Simulation summary

| compound | space group | theory | cell volume per atom [Å³ per atom] |
|---|---|---|---|
| B2 IrAl | Pm-3m | DFT-LDA | 13.1 |
| Cu$_{2}$Cd$_{5}$ intermetallic | P6$_{3}$/mmc | PBE+D3(BJ) | 18.0 |